First-principles data

[HSE06] BaCa2Se3 (P-3m1): optical permittivity ε_opt = 4.97, refractive index = 2.23, birefringence δ = 0.019, below-bandgap Fresnel reflectance = 0.145, optical polarizability = 23.6 Å³ per formula unit
[r2SCAN] KAg3Mn(CN)6 (P312): vibrational free energy at 50 K = 81 meV per atom, vibrational free energy at 100 K = 77 meV per atom, vibrational free energy at 200 K = 59 meV per atom, vibrational free energy at 298 K = 33 meV per atom, vibrational free energy at 600 K = -84 meV per atom, vibrational free energy at 1000 K = -292 meV per atom
[HSE06 with spin–orbit coupling] PtSe2 (platinum diselenide) (R-3m), positive charge carriers (holes): S at carrier concentration 1e+18 cm⁻³ and T = 600 K = 586 μV/K, S at carrier concentration 1e+19 cm⁻³ and T = 600 K = 428 μV/K, S at carrier concentration 1e+20 cm⁻³ and T = 600 K = 233 μV/K, S at carrier concentration 1e+21 cm⁻³ and T = 600 K = 75 μV/K
[r2SCAN] BaO3 (Aea2): rms vibrational amplitude of barium along a single axis at T = 0 K = 0.040 Å, rms vibrational amplitude of oxygen along a single axis at T = 0 K = 0.070 Å
[r2SCAN with spin–orbit coupling] SnSe2 (tin(IV) selenide) (R-3m), CB electrons (remark: The undoped crystal's own electrons and holes change the coefficient by 10 μV/K or more up to 10¹⁸ per cm³ at 600 K and up to 10¹⁹ at 900 K, and the second set's often at heavier doping and lower temperature too. Those values hang on the gap, and on giving electrons and holes the same relaxation time. r2SCAN usually makes a gap too narrow. HSE06 gives these bands a gap of 0.95 eV): S at carrier concentration 1e+18 cm⁻³ and T = 600 K = -396 μV/K, S at carrier concentration 1e+19 cm⁻³ and T = 600 K = -354 μV/K, S at carrier concentration 1e+20 cm⁻³ and T = 600 K = -171 μV/K, S at carrier concentration 1e+21 cm⁻³ and T = 600 K = -50 μV/K
[r2SCAN] Ca(NH2)2 (calcium amide) (P2_1/c): position of the strongest infrared absorption band = 259 cm⁻¹, intensity of the strongest IR band = 425 km/mol, total IR intensity = 1731 km/mol, maximum polar-mode LO frequency ωLO = 3485 cm⁻¹
[r2SCAN] Hf5Te4 (I4/m): average linear thermal expansion coefficient at 300 K = 11.0 10⁻⁶/K, mean coefficient of linear thermal expansion from 300 to 1000 K = 11.3 10⁻⁶/K, fully quasi-harmonic thermal expansion coefficient at 300 K = 11.7 10⁻⁶/K, electronic contribution to the thermal expansion coefficient = 0.1 10⁻⁶/K, average Gruneisen parameter at 300 K = 1.62, (∂P/∂T)_V at 300 K = 2.7 MPa/K
[r2SCAN] orthorhombic Gd2TiO5: phonon cut-off frequency ν_max = 868 cm⁻¹, ωLO,max at Γ = 868 cm⁻¹, centroid of the phonon DOS = 339 cm⁻¹, Debye temperature θD from the average phonon frequency = 650 K, maximum phonon gap = 61 cm⁻¹, zero-point vibrational energy (ZPVE) = 63.0 meV per atom
[r2SCAN] ScSe2 (C2/m), at 300 K: force from third-order IFCs as % of that from second-order IFCs at classical thermal displacements = 20, percent of heat-carrying phonon scattering due to four-phonon processes = 8, tunnelling contribution as a percentage of thermal conductivity = 2
[r2SCAN] Mg2TeO5 (C2/c): rms vibrational amplitude of magnesium along a single axis at T = 298 K = 0.075 Å, rms vibrational amplitude of tellurium along a single axis at T = 298 K = 0.054 Å, rms vibrational amplitude of oxygen along a single axis at T = 298 K = 0.076 Å
[r2SCAN and r2SCAN+rVV10] Cs3Y2Br9 (R-3c): maximum polar-mode LO frequency ωLO = 245 cm⁻¹
[r2SCAN+U] Na4UMo4O16 (I4_1/a): u_rms,∥c(O, 298 K) = 0.115 Å, rms vibrational amplitude of oxygen in a direction perpendicular to c at 298 K = 0.118 Å
[r2SCAN] MgCd2S3 (Cmc2_1), temperature: 300 K: κL along a in a single 100 nm grain = 2.4 W m-1 K-1, phonon thermal conductivity in the b direction inside one 100 nm grain = 2.7 W m-1 K-1, phonon thermal conductivity in the c direction inside one 100 nm grain = 3.3 W m-1 K-1
[r2SCAN] SrSiO3 (strontium metasilicate) (Pna2_1), temperature: 600 K: 50% quantile of the κL-weighted phonon frequency distribution for a 100 nm grain size = 58 cm⁻¹, 90% quantile of the κL-weighted phonon frequency distribution for a 100 nm grain size = 505 cm⁻¹
[r2SCAN+rVV10] Cu2BeGeTe4 (I-4), at 300 K: κL = 13 W m-1 K-1, phonon thermal conductivity of the isotopically pure crystal = 13 W m-1 K-1, phonon thermal conductivity κph in grains of size 100 nm = 5.0 W m-1 K-1, phonon thermal diffusivity Dph = 8.2 mm²/s, isochoric heat capacity per unit volume = 1.53 MJ/(m³ K), heat-capacity-weighted anharmonic linewidth (% of frequency) = 0.94
[HSE06 with spin–orbit coupling] AgInSe2 (silver indium diselenide) (Pna2_1): intrinsic Seebeck coefficient along the a axis at 600 K = -585 μV/K, intrinsic Seebeck coefficient along the a axis at 900 K = -416 μV/K, undoped b-axis Seebeck coefficient at 600 K = -697 μV/K, undoped b-axis Seebeck coefficient at 900 K = -471 μV/K, intrinsic Seebeck coefficient along the c axis at 600 K = -710 μV/K, intrinsic Seebeck coefficient along the c axis at 900 K = -471 μV/K